Computed values

At the HSE level, W on the Mo site (W_Mo) in cubic GaMo4S8 (x_W = 6.25%) (remark: doubtful: the cells may differ in a second way, such as a distortion that only some of them made, so their differences needn't come from the stated change) shows a density of states within about 0.4 eV of the Fermi energy of 0.066 states/eV per atom and a spin polarization P close to the Fermi level of -27.56 %.

At the HSE level, a neutral Si antisite on the Au site (Si_Au) (next to 3 Au) in Au3Ba2Si (Pmm2) (relative to the pure elements, supercell of 24 atoms) (remark: doubtful: it includes the strain energy of another functional's geometry) shows a formation enthalpy of 0.26 eV.

According to PET-OMat-S (machine-learned potential), As on the Se site (As_Se) (site 2 of 2) in MoSeTe (Imm2) (1 of 8 replaced) (remark: doubtful: it includes the strain energy of another functional's geometry) has an energy of substitution of 1.12 eV.

According to HSE, a neutral O interstitial in Ba3As2P (P-62m) (36-atom cell) has a theoretical max. energy gap near EF of 0.913 eV and a theoretical energy of the lowest unoccupied state relative to the highest occupied state of 0.913 eV.

At the CAM-B3LYP level, C on the N site (C_N) in Ca2LiNSe (P4/mmm) (1 of 8 replaced) (remark: doubtful) shows a theoretical max. energy gap near EF of 1.673 eV.

According to r²SCAN, Ni2Co2Pd2Ge3 (Amm2) has a theoretical energy gap of 0.00 eV.

According to HSE, Bi on the Sn site (Bi_Sn) (site 1 of 2) in ordered Ba0.5Sr0.5SnSe2 (P2/m) (1 of 8 replaced) (remark: doubtful: it includes the strain energy of another functional's geometry) has an energy of substitution of 1.21 eV.

At the optPBE-vdW level, the (10-10) surface of Zn3S2Te (P63mc) (10.3 Å film) (remark: doubtful: it includes the strain energy of another functional's geometry) shows a surface formation energy of 0.60 J/m².

According to HSE, a neutral Co vacancy in TiNbCo6 (Fm-3m) (32-atom cell) has a density of states within about 0.4 eV of the Fermi energy of 0.253 states/eV per atom, a spin polarization P close to the Fermi level of -35.83 %, a total magnetic moment per cell of 18.14 μB and a largest atomic spin magnetic moment of 1.504 μB.

According to r²SCAN, the (11-20) surface plane of GaTi2C (R-3m) (4.6 Å thick film) has a surface formation energy of 2.54 J/m².

At the HSE level, As on the Si site (As_Si) in MnGdSi (P4/nmm) (1 of 8 replaced) (remark: doubtful: it includes the strain energy of another functional's geometry) shows an energy of substitution of -1.02 eV.

According to PET-OMat-S (machine-learned potential), NiCa2 (Pnma) has a bulk modulus of 25 GPa.

According to r2SCAN+SOC, Mg2RhBiO6 (R3) has a theoretical max. energy gap near EF of 0.820 eV and a theoretical energy of the lowest unoccupied state relative to the highest occupied state of 0.149 eV.

According to PET-OMat-S (machine-learned potential), Ba on the La site (Ba_La) in double perovskite La2MgGeO6 (1 of 6 replaced) has an energy of substitution of 3.56 eV.

According to BEEF-vdW, the (100) surface plane of Pd2PtHf (I4/mmm) (7.9 Å thick film) has a WF of 4.57 eV.

At the GGA-PBEsol level, a neutral N interstitial (N_i) in FeSb4 (C2221) (30-atom cell, Fe-rich growth conditions) shows a formation enthalpy of 1.85 eV.